Simulation summary

formula	system	theory	remark	core-level Ru 3d5/2 binding-energy shift (relative to Ru bonded to 10 C in gaseous RuCp2) [eV]
(100)-oriented Si0.5Ge0.5 with a bare surface (tilted dimers, p(2×2) superstructure)	Ru atom (bonded to 8 C, and to Si and Ge of the surface) of intact adsorbed RuCp2, adsorbate coverage of 0.82 per nm²	HSE06 ΔSCF on r²SCAN+rVV10 geometries	not checked against measurements; one random arrangement of the alloy; partly dissociated, with a bond stretched by over 18%; less sure for a transition metal in a compound	-0.31